First-principles data

When gaseous GaCl2(SMe) (name: dichloro(methanethiolato)gallium) is calculated with G0W0@ωB97X-D3(BJ)//ωB97X-D3(BJ) (remark: not checked against measurements), the BE of occupied level 2 (levels counted from the highest, degeneracies grouped) is 11.1 eV, the BE of occupied level 3 (levels counted from the highest, degeneracies grouped) is 11.9 eV, the BE of occupied level 4 (levels counted from the highest, degeneracies grouped) is 12.4 eV, the BE of occupied level 5 (levels counted from the highest, degeneracies grouped) is 12.5 eV, the BE of occupied level 6 (levels counted from the highest, degeneracies grouped) is 13.0 eV and the BE of occupied level 7 (levels counted from the highest, degeneracies grouped) is 13.7 eV. We ran G0W0@ωB97X-D3(BJ)//ωB97X-D3(BJ) on gaseous ZnHI (name: hydridoiodozinc) (remark: not checked against measurements) and found that its BE of occupied level 2 (levels counted from the highest, degeneracies grouped) is 11.0 eV, its BE of occupied level 3 (levels counted from the highest, degeneracies grouped) is 12.8 eV, its BE of occupied level 4 (levels counted from the highest, degeneracies grouped) is 18.0 eV, its BE of occupied level 5 (levels counted from the highest, degeneracies grouped) is 18.1 eV and its BE of occupied level 6 (levels counted from the highest, degeneracies grouped) is 20.9 eV. When gaseous InH2Br (name: bromodihydridoindium) is calculated with G0W0@ωB97X-D3(BJ)//ωB97X-D3(BJ) (remark: not checked against measurements), the BE of occupied level 2 (levels counted from the highest, degeneracies grouped) is 10.6 eV, the BE of occupied level 3 (levels counted from the highest, degeneracies grouped) is 11.2 eV, the BE of occupied level 4 (levels counted from the highest, degeneracies grouped) is 11.8 eV, the BE of occupied level 5 (levels counted from the highest, degeneracies grouped) is 14.9 eV, the BE of occupied level 6 (levels counted from the highest, degeneracies grouped) is 23.3 eV and the BE of occupied level 7 (levels counted from the highest, degeneracies grouped) is 25.4 eV. We ran G0W0@ωB97X-D3(BJ)//ωB97X-D3(BJ) on gaseous ZnCl(NMe2) (name: chloro(dimethylamido)zinc) (remark: not checked against measurements) and found that its BE of occupied level 2 (levels counted from the highest, degeneracies grouped) is 11.6 eV, its BE of occupied level 3 (levels counted from the highest, degeneracies grouped) is 11.7 eV, its BE of occupied level 4 (levels counted from the highest, degeneracies grouped) is 13.0 eV, its BE of occupied level 5 (levels counted from the highest, degeneracies grouped) is 13.3 eV, its BE of occupied level 6 (levels counted from the highest, degeneracies grouped) is 13.9 eV and its BE of occupied level 7 (levels counted from the highest, degeneracies grouped) is 15.1 eV. When gaseous TeHEt (name: ethylhydridotellurium) is calculated with G0W0@ωB97X-D3(BJ)//ωB97X-D3(BJ) (remark: not checked against measurements), the BE of occupied level 2 (levels counted from the highest, degeneracies grouped) is 10.5 eV, the BE of occupied level 3 (levels counted from the highest, degeneracies grouped) is 12.1 eV, the BE of occupied level 4 (levels counted from the highest, degeneracies grouped) is 13.2 eV, the BE of occupied level 5 (levels counted from the highest, degeneracies grouped) is 13.6 eV, the BE of occupied level 6 (levels counted from the highest, degeneracies grouped) is 14.9 eV and the BE of occupied level 7 (levels counted from the highest, degeneracies grouped) is 15.9 eV. We ran G0W0@ωB97X-D3(BJ)//ωB97X-D3(BJ) on gaseous GaMe3(CO) (name: carbonyltrimethylgallium) (remark: not checked against measurements) and found that its BE of occupied level 2 (levels counted from the highest, degeneracies grouped) is 12.7 eV, its BE of occupied level 3 (levels counted from the highest, degeneracies grouped) is 13.4 eV, its BE of occupied level 4 (levels counted from the highest, degeneracies grouped) is 13.7 eV, its BE of occupied level 5 (levels counted from the highest, degeneracies grouped) is 15.7 eV, its BE of occupied level 6 (levels counted from the highest, degeneracies grouped) is 17.6 eV and its BE of occupied level 7 (levels counted from the highest, degeneracies grouped) is 20.5 eV. We ran G0W0@ωB97X-D3(BJ)//ωB97X-D3(BJ) on gaseous ZnEt2(thf) (name: diethyl(tetrahydrofuran)zinc) (remark: not checked against measurements) and found that its BE of occupied level 2 (levels counted from the highest, degeneracies grouped) is 9.6 eV, its BE of occupied level 3 (levels counted from the highest, degeneracies grouped) is 10.8 eV, its BE of occupied level 4 (levels counted from the highest, degeneracies grouped) is 11.7 eV, its BE of occupied level 5 (levels counted from the highest, degeneracies grouped) is 12.2 eV, its BE of occupied level 6 (levels counted from the highest, degeneracies grouped) is 12.4 eV and its BE of occupied level 7 (levels counted from the highest, degeneracies grouped) is 12.5 eV. We ran G0W0@ωB97X-D3(BJ)//ωB97X-D3(BJ) on gaseous Sb(vinyl)3 (name: trivinylantimony) (remark: not checked against measurements) and found that its BE of occupied level 2 (levels counted from the highest, degeneracies grouped) is 9.9 eV, its BE of occupied level 3 (levels counted from the highest, degeneracies grouped) is 10.4 eV, its BE of occupied level 4 (levels counted from the highest, degeneracies grouped) is 10.9 eV, its BE of occupied level 5 (levels counted from the highest, degeneracies grouped) is 11.2 eV, its BE of occupied level 6 (levels counted from the highest, degeneracies grouped) is 13.6 eV and its BE of occupied level 7 (levels counted from the highest, degeneracies grouped) is 14.0 eV. When gaseous BeO (name: beryllium monoxide) is calculated with G0W0@ωB97X-D3(BJ)//ωB97X-D3(BJ) (remark: not checked against measurements), the BE of occupied level 2 (levels counted from the highest, degeneracies grouped) is 11.1 eV and the BE of occupied level 3 (levels counted from the highest, degeneracies grouped) is 26.5 eV. We ran G0W0@ωB97X-D3(BJ)//ωB97X-D3(BJ) on gaseous ZnEt(NHMe) (name: ethyl(methylamido)zinc) (remark: not checked against measurements) and found that its BE of occupied level 2 (levels counted from the highest, degeneracies grouped) is 9.8 eV, its BE of occupied level 3 (levels counted from the highest, degeneracies grouped) is 11.7 eV, its BE of occupied level 4 (levels counted from the highest, degeneracies grouped) is 12.3 eV, its BE of occupied level 5 (levels counted from the highest, degeneracies grouped) is 12.7 eV, its BE of occupied level 6 (levels counted from the highest, degeneracies grouped) is 13.8 eV and its BE of occupied level 7 (levels counted from the highest, degeneracies grouped) is 14.3 eV. We ran G0W0@ωB97X-D3(BJ)//ωB97X-D3(BJ) on gaseous ZnCl(hfac) (name: chloro(hexafluoroacetylacetonato)zinc) (remark: not checked against measurements) and found that its BE of occupied level 2 (levels counted from the highest, degeneracies grouped) is 11.4 eV, its BE of occupied level 3 (levels counted from the highest, degeneracies grouped) is 11.6 eV, its BE of occupied level 4 (levels counted from the highest, degeneracies grouped) is 11.9 eV, its BE of occupied level 5 (levels counted from the highest, degeneracies grouped) is 12.8 eV, its BE of occupied level 6 (levels counted from the highest, degeneracies grouped) is 13.3 eV and its BE of occupied level 7 (levels counted from the highest, degeneracies grouped) is 14.7 eV. When gaseous ZnMe(SiMe3) (name: methyl(trimethylsilyl)zinc) is calculated with G0W0@ωB97X-D3(BJ)//ωB97X-D3(BJ) (remark: not checked against measurements), the BE of occupied level 2 (levels counted from the highest, degeneracies grouped) is 10.7 eV, the BE of occupied level 3 (levels counted from the highest, degeneracies grouped) is 10.9 eV, the BE of occupied level 4 (levels counted from the highest, degeneracies grouped) is 13.3 eV, the BE of occupied level 5 (levels counted from the highest, degeneracies grouped) is 13.6 eV, the BE of occupied level 6 (levels counted from the highest, degeneracies grouped) is 14.3 eV and the BE of occupied level 7 (levels counted from the highest, degeneracies grouped) is 15.2 eV. We ran G0W0@ωB97X-D3(BJ)//ωB97X-D3(BJ) on gaseous ZnCl(NEt2) (name: chloro(diethylamido)zinc) (remark: not checked against measurements) and found that its BE of occupied level 2 (levels counted from the highest, degeneracies grouped) is 11.4 eV, its BE of occupied level 3 (levels counted from the highest, degeneracies grouped) is 11.5 eV, its BE of occupied level 4 (levels counted from the highest, degeneracies grouped) is 12.4 eV, its BE of occupied level 5 (levels counted from the highest, degeneracies grouped) is 12.6 eV, its BE of occupied level 6 (levels counted from the highest, degeneracies grouped) is 12.8 eV and its BE of occupied level 7 (levels counted from the highest, degeneracies grouped) is 13.4 eV.